Computed values

With HISS+SOC, we obtain for the (010) surface of Hg3S2Se (space group Cmc21) (10.9 Å film) a computed direct gap Eg,dir of 1.560 eV.
Calculations on the (110) surface plane of beta-PbO2 (space group P42/mnm, #136) (d_slab = 10.6 Å) with HSE06 yield a computed direct gap Eg,dir of 0.897 eV.
Calculations on orthorhombic Ba2ZnBi2 (space group Cmc21, #36) with HSE06 yield a computed direct gap Eg,dir of 0.343 eV.
With HISS, we obtain for the (100) surface plane of orthorhombic Zn2CdTe3 (space group Cmc21, #36) (d_slab = 13.1 Å) a computed direct gap Eg,dir of 2.860 eV.